Computed values

Formula & System & Functional & Remark & Result \\
\hline
Si2=N• dangling bond near the Si3N4/Si(001) interface & 0.5 Å into the amorphous Si3N4 from interface 2, total charge 0, reaction: N• + H2 → N-H + H & r2SCAN & one path at one site in one model; the released atom ends up bonded, not free; a carrier stays in the bands, so the reacting atoms have another charge; not checked against measurements & forward barrier 0.25 eV; reverse barrier 1.67 eV; reaction energy (final less initial state) -1.41 eV \\
reaction Al(EtCp)(CH3)* → Al(CH3)* + (EtCp)* on Al-terminated RuAl(100) & - & harmonic transition-state theory on rev-vdW-DF2 & this method missed its lab check on barriers; only an estimate, as no saddle converged & log10 of the forward rate constant in s⁻¹ (200 °C) 4.1; log10 of the forward rate constant in s⁻¹ (300 °C) 5.7; log10 of the forward rate constant in s⁻¹ (400 °C) 6.8; log10 of the backward rate constant in s⁻¹ (300 °C, per site at unit coverages) 7.6 \\